Relaxed structures from a DFT study of the aqueous equilibrium [V(H2O)6]³⁺ + NO3⁻ ⇌ [V(NO3)(H2O)5]²⁺ + H2O; ligand, in any protonation state: nitrate

They can include metastable forms and fragments. Learned potentials proposed many of the starting structures.

A dissolved species (10 H, 1 N, 8 O and 1 V atoms, charge +2, triplet), relaxed in B3LYP-D4 in a continuum of water:
20
pbc="F F F"
V -0.037 0.049 0.013
O -1.431 1.655 0.153
N -0.692 2.358 0.917
O 0.408 1.77 1.183
O -0.995 3.441 1.336
O -1.913 -0.872 0.093
O 2.007 0.355 -0.273
O 0.201 -0.791 1.889
O -0.18 0.654 -1.964
O 0.426 -1.796 -0.764
H 2.406 0.049 -1.105
H 1.043 -0.639 2.351
H 0.609 -2.545 -0.171
H -1.066 0.67 -2.365
H -1.94 -1.814 0.335
H 2.346 1.253 -0.118
H -2.604 -0.432 0.618
H 1.024 -1.876 -1.527
H 0.412 0.239 -2.615
H -0.023 -1.729 2.013

A dissolved species (12 H, 1 N, 9 O and 1 V atoms, charge +2, triplet), relaxed in B3LYP-D4 in a continuum of water:
23
pbc="F F F"
V 0.091 0.099 -0.2
O -1.941 -0.789 2.382
N -1.187 -1.692 1.994
O -0.529 -1.539 0.889
O -1.042 -2.743 2.598
O 1.802 -1.158 -0.182
O 0.566 0.883 1.674
O -0.454 1.412 -1.775
O 1.756 1.319 -0.693
O -0.557 -1.216 -1.707
O -1.822 0.809 0.246
H 2.336 -1.196 -0.994
H 1.592 -2.08 0.047
H -0.144 1.167 2.274
H 1.291 1.523 1.773
H 0.13 1.423 -2.554
H -1.359 1.303 -2.115
H 2.576 1.165 -0.192
H 1.607 2.281 -0.681
H -0.335 -1.007 -2.63
H -0.333 -2.154 -1.579
H -1.924 1.773 0.324
H -2.119 0.416 1.101

A dissolved species (10 H, 1 N, 8 O and 1 V atoms, charge +2, triplet), relaxed in B3LYP-D4 in a continuum of water:
20
pbc="F F F"
V -0.054 0.049 -0.054
O -0.274 2.166 -0.144
N -0.157 2.223 -1.412
O 0.012 1.067 -1.923
O -0.2 3.24 -2.048
O 1.556 0.674 1.087
O 0.029 -1.663 1.077
O -1.642 -0.828 -1.055
O -1.549 0.466 1.346
O 1.403 -0.961 -1.158
H 2.191 0.006 1.397
H 1.38 1.264 1.84
H 0.883 -2.068 1.307
H -0.608 -2.384 0.929
H -2.252 -1.396 -0.554
H -1.452 -1.287 -1.891
H -1.539 -0.067 2.159
H -1.679 1.39 1.619
H 1.857 -0.454 -1.854
H 2.096 -1.436 -0.668

A dissolved species (10 H, 1 N, 8 O and 1 V atoms, charge +2, triplet), relaxed in B3LYP-D4 in a continuum of water:
20
pbc="F F F"
V 0.076 0.029 -0.029
O 2.155 0.276 -0.423
N 1.998 1.335 -1.115
O 0.769 1.666 -1.197
O 2.895 1.946 -1.627
O 0.794 -1.916 -0.306
O -1.172 1.618 0.517
O -0.856 -0.354 -1.835
O 0.813 0.299 1.886
O -1.417 -1.064 0.862
H 1.757 -2.055 -0.314
H 0.419 -2.594 0.283
H -1.126 2.428 -0.02
H -2.117 1.423 0.64
H -1.448 0.329 -2.195
H -1.307 -1.208 -1.952
H 1.526 -0.289 2.189
H 0.178 0.373 2.619
H -2.117 -1.465 0.319
H -1.821 -0.775 1.698

A dissolved species with 12 outer waters (34 H, 1 N, 20 O and 1 V atoms, charge +2, triplet), relaxed in B3LYP-D4 in a continuum of water:
56
pbc="F F F"
V 0.674 0.584 -0.783
O 2.056 0.595 -2.452
N 2.238 1.853 -2.445
O 1.559 2.44 -1.551
O 2.98 2.424 -3.21
O 1.987 -1.001 -0.432
O -0.898 1.918 -0.808
O -0.399 -0.382 -2.272
O 1.547 1.459 0.903
O -0.521 -0.451 0.536
H 2.972 -0.796 -0.506
H 1.842 -1.486 0.421
H -0.817 2.606 -0.104
H -1.855 1.64 -0.819
H 0.107 -1.178 -2.593
H -1.273 -0.731 -1.951
H 1.577 0.934 1.75
H 1.061 2.289 1.143
H -1.345 -0.841 0.123
H -0.062 -1.162 1.069
O 4.204 2.134 0.24
H 3.279 1.987 0.533
H 4.695 2.355 1.046
O 1.368 0.248 3.308
H 1.891 0.605 4.042
H 0.448 0.575 3.431
O -3.523 1.359 -0.859
H -3.941 1.767 -1.662
H -4.001 1.716 -0.094
O -4.549 2.408 -3.141
H -4.367 3.356 -3.242
H -5.514 2.336 -3.221
O 1.109 -2.04 1.858
H 1.017 -2.955 2.222
H 1.307 -1.424 2.596
O 0.878 -4.57 2.848
H 1.418 -5.21 2.357
H -0.024 -4.928 2.803
O 4.535 -0.405 -0.669
H 4.544 0.524 -0.321
H 5.107 -0.91 -0.072
O -1.192 1.145 2.804
H -1.138 0.59 1.996
H -2.041 0.931 3.219
O -4.212 -3.344 -1.099
H -4.183 -3.926 -0.323
H -4 -3.925 -1.848
O 1.249 -2.456 -2.749
H 1.658 -2.187 -1.899
H 0.865 -3.33 -2.581
O -2.578 -1.163 -0.926
H -3.164 -1.957 -0.98
H -3.141 -0.354 -0.904
O -0.318 3.335 1.423
H -0.767 2.759 2.085
H -0.347 4.243 1.76
